| compound | system | method | remark | result |
|---|---|---|---|---|
| layer-ordered wurtzite AlN with La on 25% of cation sites, filling one basal plane after the next adjacent one | σ = 0, Al<sub>36</sub>La<sub>12</sub>N<sub>48</sub> cell, lowest unconstrained +P → −P path found for 48 f.u. | LDA | not checked against measurements; the path passes a structure below both polar states | ferroelectric switching barrier 72.4 meV per formula unit |
| wz-GaN with a cation-site Er concentration of 16.7% | no applied stress, one quasirandom Ga<sub>40</sub>Er<sub>8</sub>N<sub>48</sub> supercell, single-domain homogeneous reversal by way of the h-BN-type structure | r2SCAN | not checked against measurements | ferroelectric switching barrier 365.8 meV per formula unit; energy difference between the reversed and initial states at fixed dopant positions 2.4 meV per formula unit; P<sub>s</sub> along c (ΔP/2) 121.2 μC/cm² |
| wz-Al<sub>0.67</sub>Sc<sub>0.33</sub>N with a cation-site La concentration of 8.33% | no applied stress, one quasirandom Al<sub>28</sub>Sc<sub>16</sub>La<sub>4</sub>N<sub>48</sub> supercell, single-domain homogeneous reversal by way of the h-BN-type structure | r2SCAN | not checked against measurements | ferroelectric switching barrier 159.4 meV per formula unit; energy difference between the reversed and initial states at fixed dopant positions 10.6 meV per formula unit; P<sub>s</sub> along c (ΔP/2) 104.7 μC/cm² |
| polar orthorhombic (Pca21) Hf0.5Zr0.5O2 with Mo on 12.5% of the cation sites and compensating vacancies on 6.25% of the cation sites | stress-free, one quasi-random Zr14Hf12Mo4O64 cell, uniform polarization reversal through the tetragonal structure | HSE06 on r2SCAN+rVV10 geometries | not checked against measurements; the tetragonal structure is distorted | ferroelectric switching barrier 78.4 meV per formula unit |
| wz-Al<sub>0.83</sub>Sc<sub>0.17</sub>N with a cation-site Lu concentration of 12.5% | zero stress, single Al<sub>34</sub>Sc<sub>8</sub>Lu<sub>6</sub>N<sub>48</sub> SQS, lowest-energy unconstrained switching path found, 48 f.u. reversed | LDA | not checked against measurements | ferroelectric switching barrier 59.0 meV per formula unit |
| polar orthorhombic (Pca21) ZrO2 with Y on 12.5% of the cation sites and compensating vacancies on 3.12% of the O sites, with the dopants clustered on neighbouring sites | stress-free, Zr28Y4O62 cell, uniform polarization reversal with oxygen crossing the cation planes, through Pbcm | r2SCAN+rVV10 | not checked against measurements; the polar phase is strongly distorted | ferroelectric switching barrier 159.9 meV per formula unit; energy difference between the reversed and initial states at fixed dopant positions 12.4 meV per formula unit; P<sub>s</sub> along c (ΔP/2) 73.4 μC/cm² |
| Hf<sub>0.5</sub>Zr<sub>0.5</sub>O<sub>2</sub>:Bi (Pca2₁, 18.8% cation-site substitution, 4.69% of O sites vacant for charge balance) | mechanically free, single SQS configuration Hf<sub>13</sub>Zr<sub>13</sub>Bi<sub>6</sub>O<sub>61</sub>, uniform polarization flip, spacer layers turn polar and polar layers turn into spacers | r2SCAN | not checked against measurements; includes an atom's hop to another site | ferroelectric switching barrier 47.8 meV per formula unit; energy difference between the reversed and initial states at fixed dopant positions 40.0 meV per formula unit; P<sub>s</sub> along c (ΔP/2) 37.1 μC/cm² |
| wz-Al<sub>0.67</sub>Sc<sub>0.33</sub>N with a cation-site In concentration of 16.7% | zero stress, single Al<sub>24</sub>Sc<sub>16</sub>In<sub>8</sub>N<sub>48</sub> SQS, lowest-energy unconstrained switching path found, 48 f.u. reversed | LDA | not checked against measurements | ferroelectric switching barrier 72.2 meV per formula unit |
| wurtzite AlN with Sc on 41.7% of the cation sites | (0001) film at +1% biaxial strain, one quasi-random Al28Sc20N48 cell, lowest unconstrained path found for polarization reversal in 48 formula units | HSE06 on r2SCAN+rVV10 geometries | not checked against measurements | ferroelectric switching barrier 43.3 meV per formula unit |
| wurtzite Al0.83Sc0.17N with Y on 2.08% of the cation sites | stress-free, one quasi-random Al39Sc8YN48 cell, uniform polarization reversal through the layered hexagonal structure | r2SCAN | not checked against measurements | ferroelectric switching barrier 161.1 meV per formula unit; energy difference between the reversed and initial states at fixed dopant positions 1.4 meV per formula unit |
| wurtzite AlN with Gd on 16.7% of the cation sites | (0001) film at +2% biaxial strain, one quasi-random Al40Gd8N48 cell, uniform polarization reversal through the layered hexagonal structure | LDA | not checked against measurements | ferroelectric switching barrier 274.4 meV per formula unit; energy difference between the reversed and initial states at fixed dopant positions 4.6 meV per formula unit |
| Ti-doped polar orthorhombic Hf<sub>0.5</sub>Zr<sub>0.5</sub>O<sub>2</sub> (Pca2₁) with Ti on 12.5% of cation sites | stress-free, single Hf<sub>14</sub>Zr<sub>14</sub>Ti<sub>4</sub>O<sub>64</sub> special quasirandom structure, collective polarization reversal through the Pbcm intermediate with oxygen crossing the cation planes | LDA | not checked against measurements | ferroelectric switching barrier 115.9 meV per formula unit; energy difference between the reversed and initial states at fixed dopant positions 0.3 meV per formula unit; P<sub>s</sub> along c (ΔP/2) 67.3 μC/cm² |
| Ce-doped polar orthorhombic Hf<sub>0.5</sub>Zr<sub>0.5</sub>O<sub>2</sub> (Pca2₁) with Ce on 6.25% of cation sites | (001) film, 0% biaxial strain, Hf<sub>15</sub>Zr<sub>15</sub>Ce<sub>2</sub>O<sub>64</sub> SQS cell, homogeneous polarization switching with polar and spacer layers interchanged | PBEsol | not checked against measurements | ferroelectric switching barrier 49.3 meV per formula unit; energy difference between the reversed and initial states at fixed dopant positions -0.3 meV per formula unit; P<sub>s</sub> along c (ΔP/2) 51.5 μC/cm² |
| polar orthorhombic (Pca21) ZrO2 with Sb on 6.25% of the cation sites and compensating vacancies on 1.56% of the O sites | stress-free, one quasi-random Zr30Sb2O63 cell, lowest unconstrained path found for polarization reversal in 32 formula units | HSE06 on r2SCAN+rVV10 geometries | not checked against measurements | ferroelectric switching barrier 33.1 meV per formula unit |
| HfO<sub>2</sub>:Mg (Pca2₁, 3.12% cation-site substitution, 1.56% of O sites vacant for charge balance) | (111) film, +2% biaxial strain, Hf<sub>31</sub>MgO<sub>63</sub> SQS cell, homogeneous polarization switching with polar and spacer layers interchanged | LDA | not checked against measurements; another path to the same state is lower | ferroelectric switching barrier 96.7 meV per formula unit |
| polar orthorhombic (Pca21) Hf0.5Zr0.5O2 with Y on 3.12% of the cation sites, Gd on 3.12% of the cation sites and compensating vacancies on 1.56% of the O sites | stress-free, one quasi-random Hf15Zr15YGdO63 cell, lowest unconstrained path found for polarization reversal in 32 formula units | r2SCAN | not checked against measurements | ferroelectric switching barrier 42.1 meV per formula unit |
| wz-GaN with a cation-site Sc concentration of 41.7% | (0001) thin film, in-plane biaxial strain +2%, one Ga<sub>28</sub>Sc<sub>20</sub>N<sub>48</sub> quasirandom supercell, homogeneous ferroelectric switching along the path through the planar h-BN-like configuration | HSE06 on r2SCAN+rVV10 geometries | not checked against measurements | ferroelectric switching barrier 168.1 meV per formula unit |
| polar orthorhombic (Pca21) Hf0.5Zr0.5O2 with Sb on 18.8% of the cation sites and compensating vacancies on 4.69% of the O sites | stress-free, one quasi-random Hf13Zr13Sb6O61 cell, uniform polarization reversal with oxygen crossing the cation planes, through Pbcm | r2SCAN | not checked against measurements | ferroelectric switching barrier 179.9 meV per formula unit; energy difference between the reversed and initial states at fixed dopant positions 63.4 meV per formula unit; P<sub>s</sub> along c (ΔP/2) 74.8 μC/cm² |
| polar orthorhombic HfO<sub>2</sub> (space group Pca2₁) | (101) film, 0% biaxial strain, homogeneous switching via Pbcm with O crossing the cation planes | HSE06 on r2SCAN+rVV10 geometries | not checked against measurements | ferroelectric switching barrier 201.1 meV per formula unit |
| wz-GaN with a cation-site Sc concentration of 50% | (0001) thin film, in-plane biaxial strain +3%, one Ga<sub>24</sub>Sc<sub>24</sub>N<sub>48</sub> quasirandom supercell, homogeneous ferroelectric switching along the path through the planar h-BN-like configuration | HSE06 on r2SCAN+rVV10 geometries | not checked against measurements | ferroelectric switching barrier 67.4 meV per formula unit |
| HfO<sub>2</sub>:Ca (Pca2₁, 3.12% cation-site substitution, 1.56% of O sites vacant for charge balance) | uniform switching through the tetragonal structure, (111) film, ε<sub>biax</sub> = +3%, one quasirandom Hf<sub>31</sub>CaO<sub>63</sub> cell | PBEsol | not checked against measurements; the tetragonal structure is no minimum here, so the path may pass by others | ferroelectric switching barrier 29.6 meV per formula unit; energy difference between the reversed and initial states at fixed dopant positions 5.1 meV per formula unit; P<sub>s</sub> along c (ΔP/2) 39.9 μC/cm² |
| Hf<sub>0.5</sub>Zr<sub>0.5</sub>O<sub>2</sub>:Sc (Pca2₁, 6.25% cation-site substitution, 1.56% of O sites vacant for charge balance) | (001) film, +1% biaxial strain, Hf<sub>15</sub>Zr<sub>15</sub>Sc<sub>2</sub>O<sub>63</sub> SQS cell, homogeneous polarization switching with polar and spacer layers interchanged | PBEsol | not checked against measurements | ferroelectric switching barrier 32.4 meV per formula unit; energy difference between the reversed and initial states at fixed dopant positions 10.2 meV per formula unit; P<sub>s</sub> along c (ΔP/2) 47.2 μC/cm² |
| wurtzite GaN with Sc on 33.3% of the cation sites, with the dopants filling whole columns along c | stress-free, Ga32Sc16N48 cell, lowest unconstrained path found for polarization reversal in 48 formula units | r2SCAN+rVV10 | not checked against measurements | ferroelectric switching barrier 92.0 meV per formula unit |
| polar orthorhombic (Pca21) HfO2 with Fe on 18.8% of the cation sites and compensating vacancies on 4.69% of the O sites | stress-free, one quasi-random Hf26Fe6O61 cell, uniform polarization reversal with the polar and spacer layers swapping roles | r2SCAN | not checked against measurements; an electronic state is unsure | ferroelectric switching barrier 25.2 meV per formula unit; energy difference between the reversed and initial states at fixed dopant positions 12.6 meV per formula unit; P<sub>s</sub> along c (ΔP/2) 38.0 μC/cm² |